orthorhombic Ca₂MgRh₂ (Immm); PET-OMat-S (machine-learned potential); shear modulus (Hill average): 24.70 GPa; Young's modulus (Hill average): 65.44 GPa; Poisson's ratio (Hill average): 0.325; longitudinal speed of sound in a polycrystal: 4.490 km/s; transverse speed of sound in a polycrystal: 2.288 km/s; elastic Debye temperature: 273.0 K
hexagonal Ti₂GeN (P6₃/mmc); SevenNet-l3i5 (machine-learned potential); shear modulus (Hill average): 72.49 GPa; Young's modulus (Hill average): 189.1 GPa; elastic constant C11: 259.6 GPa; elastic constant C12: 99.37 GPa; elastic constant C13: 115.5 GPa; elastic constant C33: 273.3 GPa
trigonal Na₂SnF₆ (P3̄1m); PET-MAD-S 1.6 (machine-learned potential); shear modulus (Hill average): 25.03 GPa; Young's modulus (Hill average): 64.23 GPa; elastic constant C11: 71.09 GPa; elastic constant C12: 30.12 GPa; elastic constant C13: 41.89 GPa; elastic constant C33: 78.76 GPa
trigonal Sr₃Ga₃Ge₂TaO₁₄ (P321); GGA-PBEsol; shear modulus (Hill average): 43.72 GPa; Young's modulus (Hill average): 114.2 GPa; elastic constant C11: 141.8 GPa; elastic constant C12: 66.39 GPa; elastic constant C13: 70.89 GPa
hexagonal Pt₅Cu (P6̄m2); EAM (force field); shear modulus (Hill average): 55.24 GPa; Young's modulus (Hill average): 153.4 GPa; elastic constant C11: 359.9 GPa; elastic constant C12: 231.1 GPa; elastic constant C13: 167.3 GPa; elastic constant C33: 264.1 GPa
MgLa2TaO6 (R-3); PET-OMat-S (machine-learned potential); shear modulus (Hill average): 70.94 GPa; Young's modulus (Hill average): 183.8 GPa; elastic constant C11: 273.4 GPa; elastic constant C12: 124.2 GPa; elastic constant C13: 85.30 GPa; elastic constant C33: 227.9 GPa
rhombohedral Pt₃Ag₅ (R3̄m); PET-MAD-S 1.6 (machine-learned potential); shear modulus (Hill average): 40.85 GPa; Young's modulus (Hill average): 111.4 GPa; elastic constant C11: 226.7 GPa; elastic constant C12: 113.4 GPa; elastic constant C13: 89.17 GPa; elastic constant C33: 196.3 GPa
monoclinic YSO (Cm); MACE-MPA-0 (machine-learned potential); shear modulus (Hill average): 31.34 GPa; Young's modulus (Hill average): 84.22 GPa; Poisson's ratio (Hill average): 0.344; longitudinal speed of sound in a polycrystal: 5.670 km/s; transverse speed of sound in a polycrystal: 2.767 km/s; elastic Debye temperature: 349.8 K